Mo Σ3(111) with substitutional S at the compressed GB site / r2SCAN / segregation energy per defect -2.64 eV / boundary energy -0.39 J/m² / excess volume 0.950 Å / specific resistance 1.262 fΩ m²
a (10-11) grain boundary in Ru with C in hole 1 / r2SCAN / segregation energy per defect -0.66 eV / boundary energy -0.24 J/m² / excess volume 0.464 Å / specific resistance 0.668 fΩ m²
Σ5(310) boundary in molybdenum decorated with N in interstice 1, O in interstice 2 and C in place of the tight-site host atom / r2SCAN (our DFT code, on a learned potential's structure, mesh ang: 32) / segregation energy per defect -1.79 eV
Cu Σ9(221) GB with interstitial C at site 3 / HSE06 (VASP, on a learned potential's structure, coarse mesh) / segregation energy per defect -0.31 eV
a Σ11(113) grain boundary in Rh with P for its roomy atom / PET-MAD (a learned potential) / segregation energy per defect -1.11 eV / excess volume 1.00 Å
a Σ5(310) grain boundary in Mo with O in hole 1 / r2SCAN (VASP, on a learned potential's structure, cutoff ev: 450, mesh ang: 32, semicore: True) / segregation energy per defect -1.78 eV
Σ3 (110) twist grain boundary in W with substitutional O at the tight site / r2SCAN / segregation energy per defect -1.49 eV / boundary energy -0.26 J/m² / excess volume 0.699 Å / specific resistance 1.720 fΩ m²